We ran r²SCAN+rVV10 on the short-circuited Ru(0001)/Pca2_1-Hf0.5Zr0.5O2(001)/Ru(0001) heterostructure (8 cation planes thick, ordered alloy, hcp Ru strained to fit the film, abrupt single-domain model, polarization counted from cubic fluorite, polarized from bottom to top, with one O moved from the film's outermost layer into the electrode at the bottom interface, one per 79 Å², neutral cell) (remark: not checked against measurements; the electrode is strained by up to 5.9%) and found that its excess Bader electron count due to the defect, summed over the bottom electrode's own atoms is -0.02, its electron donation from the defect to the top electrode (TE) atoms by Bader partitioning is 0.03, its Bader partial charge of the migrated O is -0.91 e and its depth of the moved O beyond the electrode's first metal plane is 0.50 Å.